{"formula": "Ba2FeScO5", "sg": "Cmc21", "xc": "r²SCAN+U", "Pugh's ratio B/G": 2.34, "vl [km s⁻¹]": 5.02, "transverse acoustic velocity [km s⁻¹]": 2.62, "average elastic wave velocity vm [km s⁻¹]": 2.93, "θ_Debye [K]": 349, "minimum lattice thermal conductivity κ_min [W/(m K)]": 0.91}
{"formula": "iron cobalt ruthenium germanide (FeCoRuGe)", "sg": "#216", "xc": "r²SCAN", "remark": "metallic, and in good metals electrons carry most of the heat", "Pugh's ratio B/G": 2.74, "vl [km s⁻¹]": 5.90, "transverse acoustic velocity [km s⁻¹]": 2.92, "average elastic wave velocity vm [km s⁻¹]": 3.28, "θ_Debye [K]": 421, "minimum lattice thermal conductivity κ_min [W/(m K)]": 1.2}
{"formula": "ordered ScPtIn0.5Ga1.5", "sg": "#8", "xc": "r²SCAN", "remark": "metallic, and in good metals electrons carry most of the heat", "Pugh's ratio B/G": 2.36, "vl [km s⁻¹]": 4.52, "transverse acoustic velocity [km s⁻¹]": 2.35, "average elastic wave velocity vm [km s⁻¹]": 2.63, "θ_Debye [K]": 300, "minimum lattice thermal conductivity κ_min [W/(m K)]": 0.75}
{"formula": "praseodymium cobalt boride (PrCo12B6)", "sg": "#166", "xc": "r²SCAN", "remark": "metallic, and in good metals electrons carry most of the heat", "Pugh's ratio B/G": 1.74, "vl [km s⁻¹]": 6.83, "transverse acoustic velocity [km s⁻¹]": 3.90, "average elastic wave velocity vm [km s⁻¹]": 4.33, "θ_Debye [K]": 600, "minimum lattice thermal conductivity κ_min [W/(m K)]": 1.8}